First-principles data

When a Ga atom (bonded to 5 O; 3.82 Å from the defect) at an O vacancy holding one H (charge +1; as H on metal; the missing O was bonded to 1 In and 3 Ga; nearest metals Ga at 1.9 Å, Ga at 2.1 Å, Ga at 2.5 Å, In at 2.5 Å and Ga at 3.2 Å) in a-In–Ga–Zn–O with cation ratio In:Ga:Zn = 1:4:1 is calculated with LAK on r²SCAN geometries (remark: such values missed their lab check; a learned potential made the glass), the quadrupole coupling C_Q of ⁷¹Ga is 28.4 MHz.
We ran rev-vdW-DF2//r²SCAN+rVV10 on the etch step (*Si)2(*SiF)SiF + F2(g) → (*Si)2SiF2 + *SiF2 (F2 breaking the Si-Si dimer bond; doped with As; As in place of a subsurface Si, two bonds from the site) on F/Si(100)-(2×1) with F-Si-Si-F dimers (cell area 1.18 nm²) (remark: not checked against measurements; a state is metallic, and so sensitive to the k-mesh; for very heavy doping, and the dopant's effect is uncertain by about 0.1 eV) and found that its reaction energy (from the separated reactants to the product) is -7.86 eV.
We ran r²SCAN+rVV10 on the band of the Mo-Cl stretch of Cl bonded to Mo (mixed with the In-O stretch of OH bonded to Ga and In; one mode per cell) at the reacting site before the step O-MoO2Cl* + H2O → O-MoO2(OH)* + HCl (earlier: MoO2Cl2 binds at O-H and loses Cl as HCl) on amorphous InGaZnO4 with 6.9 OH/nm² (1.2 nm² surface cell) (remark: one small patch, and a learned potential made the glass) and found that its mean length of the stretching bonds is 2.338 Å and its Cartesian force constant between the bond's two atoms (along the bond) is 10.7 eV/Å².
When V_Si near the interface of SiO2 on the 4H polytype of SiC, (11-20) face (in 4H-SiC, 2.3 Å from interface 1, site coordinated by 4 C) is calculated with HSE06 hybrid DFT (remark: one site in one model; this method missed its lab check), the isotropic C-13 hyperfine coupling of the atom with the most spin (charge state -3) is 133.4 MHz.
We ran r²SCAN+rVV10 on one NH3 molecule in a-TiSi2O6 (guest in the most stable position of one cell, its centre 2.26 Å from the nearest atom of the empty glass, nearest guest–host pair H–O at 1.79 Å) (remark: not checked against measurements; a learned potential made the glass; bonds of the glass change) and found that its solution energy (from the free gas, negative if bound) is -1.67 eV and its zero-point correction to the solution energy is 0.14 eV.
We ran RPBE-D3//r²SCAN+rVV10 on Si2H6 at the clean hexagonal La2O3(0001) surface (molecularly adsorbed at 0.83 per nm²) (remark: not checked against measurements; at best metastable, as a reacted form is lower in r2SCAN+rVV10) and found that its adsorption energy (negative if bound) is -0.28 eV.
We ran r2SCAN meta-GGA on calcium at the Σ5 (310)[001] symmetric tilt grain boundary in bcc molybdenum (most energetically favourable site, 1 impurity atom per 0.78 nm²) and found that its shortest Ca-Mo distance from the solute is 2.74 Å, its Bader charge of the Ca solute is 1.12 e and its Voronoi volume of the Ca solute is 19.2 Å³.
We ran RPBE//rev-vdW-DF2 on CCHCHCHCO* → CCHCHCHC* + O* on Pt(111) (remark: not checked against measurements) and found that its reaction energy (each species adsorbed separately) is 0.70 eV.